Computed values

amorphous SiO2 surface with an OH density of 4.1 nm⁻², reaction O-H* + RuO4 → O-RuO3(OH)* at a full inhibitor layer of butyl(dimethylamino)dimethylsilane (bound by SiMe2(nBu)(NMe2) + H* → SiC6H15* + C2H7N; 2.1 per nm²), less one molecule per cell,, 1.45 nm² supercell, gas pressure 10 Pa
functional: transition-state theory on optB88-vdW//r2SCAN+rVV10
remark: not checked against measurements; one patch of a glass that a learned potential made; the product can fall back, so it assumes a further step that takes 1 s; the slab has a lower form; with estimated vibrations
common logarithm of the net per-site reaction rate in s⁻¹ at 150 °C, competition from other reactions ignored: -22.6
common logarithm of the net per-site reaction rate in s⁻¹ at 250 °C, competition from other reactions ignored: -20.6
common logarithm of the net per-site reaction rate in s⁻¹ at 350 °C, competition from other reactions ignored: -19.2

clean W(110), reaction Mo(NtBu)2(NMe2)2 → C12H29MoN4* + H* (by C-H scission; Mo(NtBu)2(NMe2)2 = bis(tert-butylimido)bis(dimethylamido)molybdenum), 1.48 nm² supercell, gas pressure 10 Pa
functional: transition-state theory on optB88-vdW//r2SCAN+rVV10
remark: r2SCAN+rVV10 missed its lab check on sticking probabilities; with estimated vibrations
common logarithm of the net per-site reaction rate in s⁻¹ at 150 °C, competition from other reactions ignored: 4.2
common logarithm of the net per-site reaction rate in s⁻¹ at 250 °C, competition from other reactions ignored: 4.1
common logarithm of the net per-site reaction rate in s⁻¹ at 350 °C, competition from other reactions ignored: 4.1
common logarithm of the net per-site reaction rate in s⁻¹ at 450 °C, competition from other reactions ignored: 4.0

clean Ru(0001), reaction Ta(NMe2)5 → Ta(NMe2)4* + NMe2* (Ta(NMe2)5 = pentakis(dimethylamido)tantalum) at a full inhibitor layer of bis(dimethylamino)dimethylsilane (bound by SiMe2(NMe2)2 → SiC6H17N2* + ½ H2; 1.9 per nm²), less one molecule per cell,, 1.57 nm² supercell, gas pressure 10 Pa
functional: transition-state theory on r2SCAN+rVV10
remark: not checked against measurements; an unconfirmed saddle; the inhibitors move aside, over an unknown barrier; the product can fall back, so it assumes a further step that takes 1 s; with estimated vibrations
common logarithm of the net per-site reaction rate in s⁻¹ at 150 °C, competition from other reactions ignored: -3.0
common logarithm of the net per-site reaction rate in s⁻¹ at 250 °C, competition from other reactions ignored: -5.7
common logarithm of the net per-site reaction rate in s⁻¹ at 350 °C, competition from other reactions ignored: -7.8

NH2/NH-terminated amorphous Si3N4 (4.3 NH2/nm², 4.3 NH/nm²), reaction N-H* + Ru(dmpd)2 → N-Ru(dmpd)* + Hdmpd (Ru(dmpd)2 = bis(2,4-dimethylpentadienyl)ruthenium) at a full inhibitor layer of acetic acid (bound by AcOH + NH2* → C2H3O2* + NH3; 4.3 per nm²), 1.16 nm² supercell, gas pressure 10 Pa
functional: transition-state theory on optB88-vdW//r2SCAN+rVV10
remark: not checked against measurements; a higher saddle may lie on the way; a spectator ligand has slipped on or left its metal; its edge-sharing tetrahedra may be unusually reactive; one patch of a glass that a learned potential made; the slab has a lower form; with estimated vibrations
common logarithm of the net per-site reaction rate in s⁻¹ at 150 °C, competition from other reactions ignored: -30.9
common logarithm of the net per-site reaction rate in s⁻¹ at 250 °C, competition from other reactions ignored: -25.5
common logarithm of the net per-site reaction rate in s⁻¹ at 350 °C, competition from other reactions ignored: -21.7